DFT results

Within ωB97X-D3(BJ), the gas-phase reaction Si(CH3)3(N(CH3)2) + SiH(OSiH3)3 → Si(CH3)3(Si(OSiH3)3) + HN(CH3)2 (second reactant: a molecular model of a hydride; surface modeled: silica) is found to have a reaction entropy at 298 K and 1 bar of -0.2 J/(mol K) and a zero-point contribution to the reaction enthalpy of 5.2 kJ/mol. the vapor-phase abstraction reaction of Al(CH₃)₃ with chlorine atoms producing Al(CH₂)(CH₃)₂ and HCl was studied in ωB97X-D3(BJ), where its reaction entropy at 298 K and 1 bar equals 30.2 J/(mol K) and its zero-point contribution to the reaction enthalpy equals -14.5 kJ/mol. the gas-phase oxidative addition PtCl2(CO) + N2H4 → Pt(NH2)2Cl2(CO) was studied in ωB97X-D3(BJ), where its reaction entropy at 298 K and 1 bar equals -164.4 J/(mol K) and its zero-point contribution to the reaction enthalpy equals -0.4 kJ/mol. Within ωB97X-D3(BJ), the abstraction reaction TiCl₄ + SiCl₃ → TiCl₃ + SiCl₄ in the gas phase is found to have a reaction entropy at 298 K and 1 bar of -5.4 J/(mol K) and a zero-point contribution to the reaction enthalpy of 0.6 kJ/mol. Within ωB97X-D3(BJ), the vapor-phase conversion of Nb(CH₃)₃Cl₂ and AlH₃ into NbH(CH₃)₃Cl and AlH₂Cl by exchange of ligands is found to have a reaction entropy at 298 K and 1 bar of 20.7 J/(mol K) and a zero-point contribution to the reaction enthalpy of 4.7 kJ/mol. the gas-phase reaction WF6 + HOSiH2OSiH2OH → W(OSiH2OSiH2OH)F5 + HF (second reactant: a molecular model of a pair of neighbouring silanols; surface modeled: silica) was studied in ωB97X-D3(BJ), where its reaction entropy at 298 K and 1 bar equals -15.3 J/(mol K) and its zero-point contribution to the reaction enthalpy equals -5.4 kJ/mol. the abstraction reaction AlH(CH₃)₂ + OH → Al(CH₃)₂ + H₂O in the gas phase was studied in ωB97X-D3(BJ), where its reaction entropy at 298 K and 1 bar equals -1.0 J/(mol K) and its zero-point contribution to the reaction enthalpy equals 14.4 kJ/mol. the gas-phase conversion of MoO₂Br₂ to MoO₂(SiH₃)Br via silylation by SiH₄ with release of HBr was studied in ωB97X-D3(BJ) (remark: a species has a lower, rearranged form), where its reaction entropy at 298 K and 1 bar equals 20.1 J/(mol K) and its zero-point contribution to the reaction enthalpy equals -4.3 kJ/mol. the gas-phase reaction NH3 + cyclo[OSiH2OSiH2OSiH2] → NH2SiH2OSiH2OSiH2OH (second reactant: a molecular model of a siloxane ring of three Si; surface modeled: silica) was studied in ωB97X-D3(BJ), where its reaction entropy at 298 K and 1 bar equals -112.0 J/(mol K) and its zero-point contribution to the reaction enthalpy equals 5.5 kJ/mol. the gas-phase protolysis Si(CH3)3(N(CH3)2) + HI → SiI(CH3)2(N(CH3)2) + CH4 was studied in ωB97X-D3(BJ), where its reaction entropy at 298 K and 1 bar equals -11.7 J/(mol K) and its zero-point contribution to the reaction enthalpy equals 11.4 kJ/mol. the gas-phase reaction MoOF4 + SiH(OSiH3)3 → MoH(OSi(OSiH3)3)F4 (second reactant: a molecular model of a hydride; surface modeled: silica) was studied in ωB97X-D3(BJ), where its reaction entropy at 298 K and 1 bar equals -182.4 J/(mol K) and its zero-point contribution to the reaction enthalpy equals 7.0 kJ/mol. Within ωB97X-D3(BJ), the gas-phase abstraction TaF5 + SiCl3 → TaF4 + SiCl3F is found to have a reaction entropy at 298 K and 1 bar of 2.3 J/(mol K) and a zero-point contribution to the reaction enthalpy of 1.6 kJ/mol. the gas-phase reaction Hf(CH3)2Cp2 + SiF(OH)(OSiH3)2 → Hf(OSiF(OSiH3)2)(CH3)Cp2 + CH4 (second reactant: a molecular model of a silanol beside a fluoride; surface modeled: silica) was studied in ωB97X-D3(BJ), where its reaction entropy at 298 K and 1 bar equals -75.2 J/(mol K) and its zero-point contribution to the reaction enthalpy equals 4.0 kJ/mol. the gas-phase abstraction BCl3 + SiCl3 → BCl2 + SiCl4 was studied in ωB97X-D3(BJ), where its reaction entropy at 298 K and 1 bar equals -7.8 J/(mol K) and its zero-point contribution to the reaction enthalpy equals -2.3 kJ/mol. the gas-phase reaction HfCp2Cl2 + HOSiH2OSiH2OH → Hf(OSiH2OSiH2OH)CpCl2 + CpH (second reactant: a molecular model of a pair of neighbouring silanols; surface modeled: silica) was studied in ωB97X-D3(BJ), where its reaction entropy at 298 K and 1 bar equals -3.4 J/(mol K) and its zero-point contribution to the reaction enthalpy equals -4.2 kJ/mol. the gas-phase reaction HF + SiH3OSiOSiH3 → SiHF(OSiH3)2 (second reactant: a molecular model of a twofold Si, which is a silylene; surface modeled: silica) was studied in ωB97X-D3(BJ), where its reaction entropy at 298 K and 1 bar equals -140.5 J/(mol K) and its zero-point contribution to the reaction enthalpy equals 9.6 kJ/mol.